Computed values

CsAg₂F₅ [I4₁md] by r2SCAN meta-GGA => net moment 0.0 μB/atom
TiVF6 [P-31c] by DFT (PBE) => largest atomic moment 1.87 μB, magnetisation 0.34 T, lead of parallel spins over the best other order 17 meV per magnetic atom
ScZrNi [Fmmm] by DFT (PBE) => calculated band gap 0.0 eV
Th₂Pt₅In₄ [I4/mmm] by r2SCAN meta-GGA => net moment 0.0 μB/atom
Lu2Mo3Si4 [P21/c] by DFT (PBE) => bulk modulus 163 GPa
Cs₂LiLaBr₆ [R3̄m] by r2SCAN+rVV10 => density 4.19 g/cm³, energy above competing phases 26 meV/atom, cohesive energy 3.73 eV/atom; vs lab value: Cs2LiLaBr6 (elpasolite, Fm-3m): density = 4.2 g/cm³ (single crystal, Ce-doped)
W₅Os₉Ga₂B₄ [Cmmm] by r2SCAN meta-GGA => volume 13 Å³/atom
SeOBr2 [P212121] by r2SCAN+D4 => energy of formation -0.3 eV/atom; vs lab value: SeOBr2 (phase not stated): formation enthalpy = -140 kJ/mol, or -0.36275 eV/atom (298.15 K)
Li₆TiO₅ [I4mm] by DD-r2SCANH => calculated band gap 6.5 eV
Pd4Te3 [R-3m] by r2SCAN+rVV10 => net moment 0.0 μB/atom
LiCu2As2 [I4/mmm] by r2SCAN+rVV10 => energy of formation -0.2 eV/atom
SrP₂N₄ [Cm] by r2SCAN meta-GGA => energy of formation -1.0 eV/atom